Relaxed structures from a DFT study of the step O-H* + Mo(NMe2)4 → O-Mo(NMe2)3* + HNMe2 on α-cristobalite SiO2(101) with 4.9 single silanols per nm²

They can include metastable forms, forms that only their symmetry keeps from distorting, and reference structures, such as a clean host or a free molecule. Many lattices were held, and may come from another functional. Learned potentials proposed many of the starting structures, and made any amorphous part.

A slab (6 C, 33 H, 1 Mo, 3 N, 64 O and 32 Si atoms), relaxed in r2SCAN+rVV10 with the first 40 atoms held:
139
Lattice="12.8567 0 0 -2.0524 12.6918 0 0 0 23" pbc="T T F"
H 7.08 2.814 4.75
H 3.353 5.987 4.75
H -0.375 9.16 4.75
H 8.755 12.333 4.75
H 1.73 0.184 5.224
H 10.859 3.357 5.224
H 7.132 6.53 5.224
H 3.405 9.703 5.224
O 5.86 1.102 6.082
Si 6.589 2.542 6.105
O 2.133 4.275 6.082
Si 2.862 5.715 6.105
O 11.262 7.448 6.082
Si -0.866 8.888 6.105
O 7.535 10.621 6.082
Si 8.264 12.061 6.105
O 9.266 0.518 6.524
O 5.539 3.691 6.524
O 1.812 6.864 6.524
O 10.942 10.037 6.524
Si 2.254 0.294 6.593
O 0 2.816 6.648
Si 11.383 3.467 6.593
O 9.129 5.989 6.648
Si 7.656 6.64 6.593
O 5.402 9.162 6.648
Si 3.929 9.813 6.593
O 1.675 12.335 6.648
O 2.383 1.84 7.04
O 11.512 5.013 7.04
O 7.785 8.186 7.04
O 4.058 11.358 7.04
Si 5.232 0.017 7.095
Si 1.505 3.19 7.095
Si 10.634 6.363 7.095
Si 6.907 9.536 7.095
O 7.806 2.577 7.164
O 4.078 5.75 7.164
O 0.351 8.923 7.164
O 9.48 12.096 7.164
Si 9.109 1.721 7.604
O 10.409 2.678 7.616
Si 5.376 4.891 7.61
O 6.682 5.845 7.617
Si 1.649 8.064 7.605
O 2.955 9.017 7.617
Si 10.777 11.239 7.6
O -0.773 12.19 7.618
O 5.235 0.646 8.589
O 1.526 3.858 8.556
O 10.67 7.004 8.574
O 6.952 10.163 8.577
O 8.943 1.153 9.108
O 5.18 4.335 9.119
O 1.444 7.49 9.103
O 10.535 10.67 9.092
O 0.134 2.131 9.957
Si 0.873 3.575 9.995
O 9.2 5.329 9.964
Si 9.991 6.743 10.006
O 5.485 8.486 9.979
Si 6.272 9.905 10.01
O 1.763 11.651 9.992
Si 4.601 0.376 10.055
O -0.184 4.749 10.345
O 8.968 7.945 10.34
O 5.258 11.118 10.323
O 3.588 1.573 10.453
Si 9.418 1.366 10.644
Si 1.913 7.685 10.642
Si 11.054 10.847 10.613
Si 5.65 4.522 10.662
O -0.341 10.192 10.771
O 10.898 0.78 10.909
O 7.133 3.927 10.891
O 3.392 7.079 10.868
O 9.513 2.932 11.033
O -1.667 12.404 11.029
Si 12.458 1.122 11.12
O 2.053 3.635 11.09
Si 8.678 4.309 11.118
O 5.76 6.086 11.069
O 11.141 6.75 11.146
Si 4.931 7.47 11.123
O 2.023 9.238 11.055
Si 1.185 10.623 11.113
O 5.783 0.372 11.164
O 7.422 9.917 11.15
Si 3.327 2.742 11.55
Si -0.397 5.874 11.492
Si 8.747 9.058 11.496
Si 5.074 12.224 11.496
O 8.368 0.568 11.577
O 4.626 3.714 11.62
O 0.874 6.87 11.584
O 10.014 10.064 11.585
O 1.335 11.336 12.535
O -0.126 1.844 12.56
O 8.907 5.029 12.57
O 5.115 8.205 12.575
H 0.815 1.898 12.815
H 9.817 4.987 12.901
O -0.741 5.145 12.911
H 6.017 8.201 12.925
O 8.447 8.319 12.918
H 4.859 10.499 12.87
O 4.943 11.461 12.926
O 2.828 2.17 12.974
H -0.416 4.242 13.02
H 8.696 7.387 12.979
H 3.214 1.461 13.562
H 11.236 9.245 13.818
H 10.393 11.511 13.779
H 5.582 0.027 14.316
H 0.528 0.121 14.539
Mo 1.163 11.404 14.452
H 5.343 1.755 14.581
C -1.827 11.77 14.636
H -0.152 8.862 14.749
C -1.04 9.498 14.714
N -0.656 10.912 14.703
H 3.799 10.159 14.823
N 3.645 0.544 15.002
C 5.096 0.758 14.974
H 10.419 11.661 15.545
H 11.192 9.273 15.589
H 3.342 8.691 15.704
C 3.32 9.79 15.731
H 3.153 2.432 15.807
N 1.955 10.28 15.811
H 5.537 0.663 15.976
H 1.92 1.171 16.013
C 2.994 1.365 16.012
H 3.916 10.116 16.596
H 3.391 1.152 17.015
C 1.326 9.905 17.07
H 0.303 10.281 17.114
H 1.303 8.811 17.181
H 1.882 10.309 17.927

A slab (6 C, 33 H, 1 Mo, 3 N, 64 O and 32 Si atoms), relaxed in rev-vdW-DF2 with the first 40 atoms held:
139
Lattice="12.8567 0 0 -2.0524 12.6918 0 0 0 23" pbc="T T F"
H 7.08 2.814 4.75
H 3.353 5.987 4.75
H -0.375 9.16 4.75
H 8.755 12.333 4.75
H 1.73 0.184 5.224
H 10.859 3.357 5.224
H 7.132 6.53 5.224
H 3.405 9.703 5.224
O 5.86 1.102 6.082
Si 6.589 2.542 6.105
O 2.133 4.275 6.082
Si 2.862 5.715 6.105
O 11.262 7.448 6.082
Si -0.866 8.888 6.105
O 7.535 10.621 6.082
Si 8.264 12.061 6.105
O 9.266 0.518 6.524
O 5.539 3.691 6.524
O 1.812 6.864 6.524
O 10.942 10.037 6.524
Si 2.254 0.294 6.593
O 0 2.816 6.648
Si 11.383 3.467 6.593
O 9.129 5.989 6.648
Si 7.656 6.64 6.593
O 5.402 9.162 6.648
Si 3.929 9.813 6.593
O 1.675 12.335 6.648
O 2.383 1.84 7.04
O 11.512 5.013 7.04
O 7.785 8.186 7.04
O 4.058 11.358 7.04
Si 5.232 0.017 7.095
Si 1.505 3.19 7.095
Si 10.634 6.363 7.095
Si 6.907 9.536 7.095
O 7.806 2.577 7.164
O 4.078 5.75 7.164
O 0.351 8.923 7.164
O 9.48 12.096 7.164
Si 9.11 1.716 7.626
O 10.418 2.68 7.648
Si 5.377 4.887 7.632
O 6.691 5.846 7.649
Si 1.651 8.06 7.628
O 2.965 9.018 7.649
Si 10.777 11.234 7.622
O -0.764 12.19 7.65
O 5.237 0.654 8.602
O 1.529 3.869 8.566
O 10.674 7.016 8.584
O 6.955 10.175 8.587
O 8.932 1.139 9.139
O 5.168 4.318 9.149
O 1.434 7.476 9.135
O 10.516 10.656 9.122
O 0.138 2.116 9.977
Si 0.865 3.58 10.012
O 9.2 5.316 9.982
Si 9.983 6.749 10.022
O 5.485 8.476 9.998
Si 6.263 9.914 10.026
O 1.762 11.637 10.013
Si 4.591 0.381 10.075
O 8.935 7.951 10.346
O 5.226 11.127 10.332
O -0.217 4.752 10.353
O 3.553 1.578 10.463
Si 9.428 1.347 10.684
Si 5.661 4.499 10.7
Si 1.922 7.664 10.684
Si 11.06 10.823 10.651
O -0.334 10.135 10.789
O 10.91 0.726 10.94
O 7.146 3.872 10.919
O 3.405 7.03 10.903
O 9.562 2.921 11.083
O 2.044 3.669 11.125
O 5.806 6.072 11.114
O 2.063 9.225 11.111
O -1.624 12.385 11.08
O 5.767 0.4 11.21
Si 12.474 1.106 11.162
Si 8.693 4.293 11.158
O 11.13 6.78 11.184
Si 4.948 7.455 11.163
O 7.412 9.952 11.186
Si 1.19 10.605 11.153
Si -0.417 5.869 11.528
Si 8.726 9.054 11.532
Si 5.056 12.222 11.537
O 8.368 0.562 11.636
Si 3.308 2.741 11.589
O 0.877 6.854 11.646
O 10.018 10.045 11.648
O 4.631 3.7 11.682
O -0.12 1.847 12.609
O 8.909 5.032 12.618
O 5.131 8.203 12.625
O 1.311 11.335 12.582
H 0.835 1.902 12.865
O -0.791 5.118 12.946
H 4.859 10.463 12.901
O 2.781 2.155 13.013
H -0.468 4.2 13.044
H 9.83 4.985 12.954
H 8.645 7.348 13.004
H 6.045 8.185 12.976
O 8.387 8.29 12.95
O 4.909 11.438 12.968
H 3.185 1.449 13.617
H 11.218 9.213 13.884
H 10.347 11.48 13.884
H 5.592 0.04 14.369
Mo 1.15 11.392 14.506
H 0.485 0.102 14.651
H 5.341 1.777 14.668
C -1.856 11.739 14.739
H -0.135 8.833 14.784
C -1.037 9.465 14.778
N -0.67 10.89 14.774
H 3.789 10.118 14.872
C 5.094 0.763 15.041
N 3.637 0.544 15.054
H 11.213 9.219 15.671
H 10.404 11.608 15.666
H 3.309 8.651 15.77
C 3.306 9.759 15.791
H 3.154 2.437 15.888
N 1.945 10.274 15.878
H 5.529 0.65 16.053
H 1.896 1.176 16.065
C 2.98 1.359 16.075
H 3.917 10.082 16.659
H 3.37 1.124 17.086
C 1.315 9.914 17.147
H 0.293 10.314 17.2
H 1.272 8.812 17.264
H 1.891 10.313 18.005

A slab (6 C, 33 H, 1 Mo, 3 N, 64 O and 32 Si atoms), relaxed in PBEsol with the first 40 atoms held:
139
Lattice="12.8567 0 0 -2.0524 12.6918 0 0 0 23" pbc="T T F"
H 7.08 2.814 4.75
H 3.353 5.987 4.75
H -0.375 9.16 4.75
H 8.755 12.333 4.75
H 1.73 0.184 5.224
H 10.859 3.357 5.224
H 7.132 6.53 5.224
H 3.405 9.703 5.224
O 5.86 1.102 6.082
Si 6.589 2.542 6.105
O 2.133 4.275 6.082
Si 2.862 5.715 6.105
O 11.262 7.448 6.082
Si -0.866 8.888 6.105
O 7.535 10.621 6.082
Si 8.264 12.061 6.105
O 9.266 0.518 6.524
O 5.539 3.691 6.524
O 1.812 6.864 6.524
O 10.942 10.037 6.524
Si 2.254 0.294 6.593
O 0 2.816 6.648
Si 11.383 3.467 6.593
O 9.129 5.989 6.648
Si 7.656 6.64 6.593
O 5.402 9.162 6.648
Si 3.929 9.813 6.593
O 1.675 12.335 6.648
O 2.383 1.84 7.04
O 11.512 5.013 7.04
O 7.785 8.186 7.04
O 4.058 11.358 7.04
Si 5.232 0.017 7.095
Si 1.505 3.19 7.095
Si 10.634 6.363 7.095
Si 6.907 9.536 7.095
O 7.806 2.577 7.164
O 4.078 5.75 7.164
O 0.351 8.923 7.164
O 9.48 12.096 7.164
Si 9.113 1.72 7.62
O 10.416 2.681 7.635
Si 5.379 4.89 7.628
O 6.689 5.847 7.636
Si 1.652 8.062 7.623
O 2.961 9.02 7.636
Si 10.778 11.237 7.619
O -0.765 12.188 7.638
O 5.217 0.619 8.613
O 1.533 3.872 8.557
O 10.675 7.008 8.581
O 6.952 10.167 8.586
O 8.95 1.17 9.143
O 1.452 7.499 9.138
O 10.525 10.689 9.129
O 5.188 4.343 9.153
O 0.144 2.124 9.959
Si 0.866 3.585 9.997
O 9.166 5.345 9.976
Si 9.978 6.756 10.016
O 5.44 8.51 9.992
Si 6.253 9.922 10.021
Si 4.592 0.392 10.1
O 1.734 11.67 10.116
O -0.22 4.752 10.323
O 8.958 7.977 10.328
O 5.248 11.157 10.323
O 3.589 1.617 10.47
Si 9.416 1.396 10.691
Si 5.64 4.55 10.71
Si 1.894 7.688 10.697
Si 11.025 10.863 10.67
O -0.373 10.189 10.844
O 10.901 0.818 10.985
O 7.121 3.948 10.986
O 3.38 7.093 10.965
O 9.511 2.966 11.094
O 2.042 3.688 11.102
O 5.765 6.121 11.112
O 1.995 9.24 11.141
O -1.678 12.419 11.109
O 5.783 0.413 11.213
Si 12.472 1.162 11.175
Si 8.673 4.35 11.177
O 11.122 6.766 11.173
Si 4.926 7.508 11.178
O 7.394 9.936 11.183
Si 1.147 10.627 11.229
Si -0.428 5.852 11.506
Si 8.717 9.056 11.522
Si 5.071 12.238 11.531
O 8.37 0.587 11.632
Si 3.303 2.774 11.585
O 0.854 6.843 11.63
O 4.608 3.752 11.685
O 9.979 10.077 11.652
O -0.069 1.938 12.588
O 8.95 5.103 12.615
O 5.174 8.263 12.622
O 1.267 11.288 12.689
H 0.903 1.992 12.81
O -0.809 5.075 12.903
H 9.893 5.06 12.897
H 8.627 7.317 12.943
H 6.111 8.241 12.917
O 8.374 8.265 12.92
H 4.918 10.472 12.883
O 2.754 2.187 12.994
H -0.515 4.139 12.953
O 4.921 11.45 12.956
H 3.173 1.524 13.672
H 10.416 11.772 14.051
H 5.6 0.184 14.286
H 11.12 9.487 14.346
H 5.375 1.938 14.505
Mo 1.179 11.567 14.582
H 0.628 0.417 14.67
C 5.129 0.947 14.94
H 3.836 10.449 14.94
C -1.765 12.083 14.874
N 3.679 0.745 15.017
N -0.632 11.182 14.993
C -1.094 9.81 15.19
H -0.239 9.119 15.267
H 3.238 2.662 15.812
H 3.427 8.96 15.845
H 10.494 12.084 15.81
H 5.601 0.882 15.94
C 3.375 10.067 15.867
C 3.081 1.588 16.043
N 2.001 10.524 15.974
H 1.997 1.403 16.102
H 11.156 9.726 16.115
H 3.984 10.414 16.728
H 3.529 1.388 17.038
C 1.427 10.167 17.262
H 0.388 10.523 17.337
H 1.438 9.066 17.408
H 2.01 10.61 18.095
